DFT results

Calculations on H on N's site in Al7BN8 (Cm) (an ordered alloy, on the 2a site with 1 B + 3 Al neighbours at a mean 1.83 Å) with DD-RSH-CAM (remark: the carriers may be the host's own; a charge may not be stable) yield a minimum stable charge q_min of -2 e. Calculations on interstitial Au in GeSi3 (P-4m2) (an ordered alloy) with DD-RSH-CAM (remark: a lower state may be missing; a charge may not be stable; this method missed its lab check) yield a minimum stable charge q_min of -1 e. Calculations on the point defect Ce_{Al} in α-alumina with DD-RSH-CAM (remark: not checked against measurements) yield a minimum stable charge q_min of 0.00 e. With r²SCAN+rVV10 with HSE06 band edges, we obtain for the point defect Mn_{i} in 2H-tungsten diselenide (remark: a lower state may be missing; a further charge may be stable; a charge may not be stable) a minimum stable charge q_min of -1 e. Calculations on the point defect Mo_{i} in cubic gallium antimonide with r²SCAN+rVV10 with HSE06 band edges (remark: a lower state may be missing) yield a minimum stable charge q_min of 0.00 e. Calculations on the point defect La_{Ca} in cubic calcium fluoride with r²SCAN with HSE06 band edges (remark: a further charge may be stable; this method missed its lab check) yield a minimum stable charge q_min of 0.00 e. With HSE06, we obtain for the point defect Na_{Si} in zinc-blende GeSi (remark: a charge may not be stable; a further charge may be stable) a minimum stable charge q_min of -3 e. With HSE06, we obtain for the point defect Si_{Hf} in HZO (P-1) (an ordered alloy) a minimum stable charge q_min of -2 e. With DD-RSH-CAM, we obtain for the point defect Mg_{i} in zinc telluride (F-43m) (remark: a lower state may be missing; the guest may have taken a host atom's site; a further charge may be stable; this method missed its lab check) a minimum stable charge q_min of 0.00 e. With HSE06, we obtain for the point defect N_{i} in monoclinic zirconia (P21/c) (remark: a lower state may be missing; the guest may have taken a host atom's site; a further charge may be stable; this method missed its lab check) a minimum stable charge q_min of -3 e. Calculations on the point defect Ni_{Si} in 3C-silicon carbide (F-43m) with HSE06 (remark: this method missed its lab check) yield a minimum stable charge q_min of -1 e. With DD-RSH-CAM, we obtain for the point defect As_{i} in α-silicon nitride (remark: a lower state may be missing; a charge may not be stable; a further charge may be stable; the carriers may be the host's own; this method missed its lab check) a minimum stable charge q_min of -5 e. With HSE06, we obtain for the point defect H_{S} in 3R-molybdenum disulfide (R3m) (on the 3a site with 3 Mo neighbours at a mean 2.40 Å) (remark: this method missed its lab check) a minimum stable charge q_min of -1 e. Calculations on the point defect Ta_{Y} in YAG (YAG) (Ia-3d) with HSE06 (remark: the carriers may be the host's own; a charge may not be stable) yield a minimum stable charge q_min of -1 e. Calculations on the point defect C_{Y} in cubic yttrium oxide (on the 24d site with 6 O neighbours at a mean 2.28 Å) with HSE06 (remark: the carriers may be the host's own; a charge may not be stable; this method missed its lab check) yield a minimum stable charge q_min of -3 e. With DD-RSH-CAM, we obtain for As on Se's site in Zn4SeS3 (P-43m) (an ordered alloy) (remark: this method missed its lab check) a minimum stable charge q_min of -1 e. Calculations on the point defect Ti_{i} in zinc-blende boron arsenide with DD-RSH-CAM (remark: a lower state may be missing; this method missed its lab check) yield a minimum stable charge q_min of -1 e. With HSE06, we obtain for the point defect P_{i} in wurtzite indium nitride (P63mc) (remark: a lower state may be missing; this method missed its lab check) a minimum stable charge q_min of 0.00 e. With HSE06, we obtain for the point defect Ru_{B} in h-boron nitride (P63/mmc) (remark: a charge may not be stable) a minimum stable charge q_min of -3 e. Calculations on interstitial Al in 2H-MoTe2 (P63/mmc) with r²SCAN+rVV10 with HSE06 band edges (remark: a lower state may be missing; a further charge may be stable) yield a minimum stable charge q_min of 0.00 e. Calculations on the point defect Rh_{Si} in diamond cubic silicon with r²SCAN with HSE06 band edges (remark: a charge may not be stable) yield a minimum stable charge q_min of -1 e. Calculations on the point defect Ta_{i} in indium aluminum arsenide (In3AlAs4) (P-43m) (an ordered alloy) with HSE06 (remark: a lower state may be missing; a further charge may be stable; this method missed its lab check) yield a minimum stable charge q_min of 0.00 e. With DD-RSH-CAM, we obtain for interstitial Ru in wurtzite BeO (P63mc) (remark: a lower state may be missing; a further charge may be stable; this method missed its lab check) a minimum stable charge q_min of -4 e. Calculations on the point defect Pd_{Zn} in zincite (zinc oxide) with HSE06 (remark: a charge may not be stable) yield a minimum stable charge q_min of -1 e.